| Formula | Space group | System | Functional | Remark | Result |
|---|---|---|---|---|---|
| Co<sub>2</sub>PtNiSi<sub>4</sub> | Pm | +2.4% uniaxial strain along [010], other dimensions held | SevenNet-l3i5 (machine-learned potential) | - | strain energy 3.927 meV/atom; uniaxial stress (tension positive) 4.040 GPa |
| barium monoferrite (BaFe<sub>2</sub>S<sub>4</sub>) | I4/m | - | AM05 | - | orientationally averaged effective hole mass (harmonic average) 1.620 m_0; largest atomic spin magnetic moment 2.674 Bohr magnetons |
| Mg<sub>3</sub>Y<sub>2</sub>Bi<sub>4</sub> | P-43m | - | HSE06@PBE | - | theoretical min. direct gap 1.850 eV |
| BaSrOSe | P4/mmm | - | MS2 | doubtful | orientationally averaged effective hole mass (harmonic average) 1.053 m_0 |